Computed values

At the DFT-PBE level, CdSbAlS4 (I-4) (at 3 GPa) shows a cell volume per atom of 23.7 Å3/atom.